When a zirconium atom occupying a hafnium lattice site adjacent to a copper interstitial defect (Zr_{Hf}–Cu_{i}) in monoclinic hafnium(IV) oxide (charge +2, spin 1/2, about C1 symmetry, nucleus: O with 1 Cu at 1.91 Å, 2 Hf at 2.15 to 2.18 Å and 1 Zr at 2.23 Å, 1.91 Å from the atom with the most spin) is calculated with DD-PBE0 on HSE06 geometries (remark: the sign means little, as η is near 1), the nuclear quadrupole coupling constant of ¹⁷O is -3.32 MHz.
When the (0001) face of titanium with one gallium atom incorporated substitutionally in its first atomic layer is calculated with RPBE on rescaled rev-vdW-DF2 geometries (remark: the same calculation in rev-vdW-DF2 missed its lab check on pure metals; magnetic, but relaxed without spin; not fully relaxed), the Ga-on-Ti defect formation energy E_f (chemical potentials: gas-phase GaH3 − 3/2 H2 for Ga, elemental solid for Ti) is -2.73 eV and the E_seg (vs. equivalent site 4.5 Å deep, negative when this site is preferred) is -0.51 eV.